Calculated properties

1. Cu3LaO4 (Pm-3n, cubic), pressure: 8 GPa: MACE-MPA-0 (machine-learned potential) average volume per atom 11.6 Å³/atom
2. Sc4Po3Te (Pm-3m, cubic): HISS average volume per atom 26.8 Å³/atom